Calculated properties

compound  symmetry  case  functional  remark  result
Nb₃Si₂  P4/mbm  Rh-for-Si substitution (Rh_{Si}), 1 in 12  r2SCAN+SOC  -  electronic DOS in a window of about ±0.4 eV centered on the Fermi energy 0.476 states/eV per atom
ScHfPtPd  F-43m  neutral Pd vacancy defect (Vac_{Pd}), 32-atom cell  DFT-HSE06  -  electronic DOS in a window of about ±0.4 eV centered on the Fermi energy 0.594 states/eV per atom
HfPd14Al  P4/mmm  neutral Pd vacancy (site 5 of 5), 32-atom cell  r2SCAN+SOC  -  electronic DOS in a window of about ±0.4 eV centered on the Fermi energy 0.866 states/eV per atom
NbTi5C6  P-3m1  neutral C vacancy (site 1 of 3), 48-atom cell  DFT-r2SCAN  -  electronic DOS in a window of about ±0.4 eV centered on the Fermi energy 0.240 states/eV per atom
GaAl₂N₂P  P3m1  neutral interstitial P (Pᵢ), 24-atom cell  DFT (LDA)  -  electronic DOS in a window of about ±0.4 eV centered on the Fermi energy 0.088 states/eV per atom
RhNiSi₂  P4mm  -  optB88-vdW  -  electronic DOS in a window of about ±0.4 eV centered on the Fermi energy 0.382 states/eV per atom
Co₂Al₅  P6₃/mmc  -  vdW-DF-C09  -  electronic DOS in a window of about ±0.4 eV centered on the Fermi energy 0.280 states/eV per atom
Ru2O5  C2/c  -  DFT-HSE06  -  electronic DOS in a window of about ±0.4 eV centered on the Fermi energy 0.408 states/eV per atom
TaAg4  I4/m  -  DFT-r2SCAN  -  electronic DOS in a window of about ±0.4 eV centered on the Fermi energy 0.661 states/eV per atom; Hill-averaged shear modulus G_H 35.62 GPa; VRH-averaged elastic modulus E 98.31 GPa; elastic tensor component C11 171.0 GPa; elastic tensor component C12 110.4 GPa; elastic tensor component C13 125.0 GPa
Sr₂Ag₃Zn₄Sn  P-4m2  neutral Sr vacancy defect (Vac_{Sr}), 30-atom cell  DFT-PBEsol  doubtful: it relaxed to a cell whose proportions differ from the given one's by over 8%  electronic DOS in a window of about ±0.4 eV centered on the Fermi energy 0.420 states/eV per atom
Nb₂AlC MAX phase  -  Ge-for-C substitution (Ge_{C}), 1 in 8  DFT-PBEsol  -  electronic DOS in a window of about ±0.4 eV centered on the Fermi energy 0.404 states/eV per atom
Y4BiTe3  I4/mmm  -  r2SCAN+SOC  -  electronic DOS in a window of about ±0.4 eV centered on the Fermi energy 0.514 states/eV per atom
Nb₆NiAu  Pm-3  -  DFT (LDA)  -  electronic DOS in a window of about ±0.4 eV centered on the Fermi energy 1.180 states/eV per atom
LaPt₃Al₂  P6/mmm  Sn-for-Al substitution (Sn_{Al}), 1 in 12  DFT-PBEsol  -  electronic DOS in a window of about ±0.4 eV centered on the Fermi energy 0.387 states/eV per atom
TiRhAl5  P4/mmm  -  DFT (LDA)  -  electronic DOS in a window of about ±0.4 eV centered on the Fermi energy 0.406 states/eV per atom
Sc2SbTe  R3m  -  DFT (LDA)  -  electronic DOS in a window of about ±0.4 eV centered on the Fermi energy 0.565 states/eV per atom
Nb₃WS₈  Cm  Ta-for-Nb substitution (Ta_{Nb}) (site 2 of 3), 1 in 9  DFT-HSE06  -  electronic DOS in a window of about ±0.4 eV centered on the Fermi energy 0.471 states/eV per atom
Ti₃AuC  Pm-3m  neutral Ti vacancy defect (Vac_{Ti}), 40-atom cell  DFT-PBEsol  -  electronic DOS in a window of about ±0.4 eV centered on the Fermi energy 0.762 states/eV per atom
BaFeO₃  Pm-3m  -  BEEF-vdW  -  electronic DOS in a window of about ±0.4 eV centered on the Fermi energy 0.262 states/eV per atom; spin polarisation near the Fermi level -26.96 %; max. atomic spin moment m_s 2.836 Bohr magnetons
Nb₃Ti₅C₈  R3m  B-for-C substitution (B_{C}) (site 2 of 8), 12.5% B  DFT-HSE06  -  electronic DOS in a window of about ±0.4 eV centered on the Fermi energy 0.182 states/eV per atom
NbCo₂Al₃  P4/mmm  -  DFT (LDA)  -  electronic DOS in a window of about ±0.4 eV centered on the Fermi energy 0.552 states/eV per atom
elpasolite Rb₂NaNiF₆  -  Pt-for-Ni substitution (Pt_{Ni}), 1 in 4  DFT-PBEsol  doubtful: two programs disagree under PBEsol  electronic DOS in a window of about ±0.4 eV centered on the Fermi energy 0.452 states/eV per atom; spin polarisation near the Fermi level -38.67 %; net μ_spin per cell 7.987 Bohr magnetons; max. atomic spin moment m_s 1.977 Bohr magnetons
MoMn₂Si  C2/m  -  SCAN  -  electronic DOS in a window of about ±0.4 eV centered on the Fermi energy 0.466 states/eV per atom
MoN (molybdenum mononitride)  P3m1  Ge-for-Mo substitution (Ge_{Mo}), 1 in 18  DFT-r2SCAN  -  electronic DOS in a window of about ±0.4 eV centered on the Fermi energy 0.504 states/eV per atom